{"compound": "amorphous InGaZnO₄ with a low mass density of 5.53 g cm⁻³", "system": "Ga atom (bonded to 4 O; to 5 O without the defect; 3.08 Å from the defect) at an O vacancy holding one H (charge -1; as H on metal; the missing O was bonded to 2 In and 1 Ga; nearest metals In at 1.4 Å, In at 2.1 Å, Ga at 2.7 Å, Ga at 3.2 Å and Zn at 3.2 Å)", "method": "HSE06 on r2SCAN geometries", "remark": "such values missed their lab check; a learned potential made the glass; it may ionize in a larger cell; metals trap two of the electrons, and in HSE06 such forms are almost never as stable as charge +1", "C_Q(⁷¹Ga) [MHz]": 14.1}